{"compound": "aqueous-phase reaction of Si(OH)F2-OH with F⁻ that breaks the Si–O bond", "system": "3 additional explicit water molecules, 1 M etchant, associative pathway, not the lowest path found", "method": "r²SCAN-D4/SMD//B3LYP-D4", "remark": "this method missed its lab check", "Gibbs free energy barrier at 25 °C (largest rise from the reactants or any preceding minimum) [kJ/mol]": 69.1}